Computed values

reaction of [SnCl(OH)5]²⁻ with Cl⁻ and H⁺ in water to give [SnCl2(OH)4]²⁻ and H2O; ωB97M-V/C-PCM//B3LYP-D4 with no outer waters and a literature proton hydration energy (remark: not checked against measurements, and ωB97M-V/SMD's mean absolute error on binding constants is 8.1 log units); log10 of the equilibrium constant at 25 °C: 10.4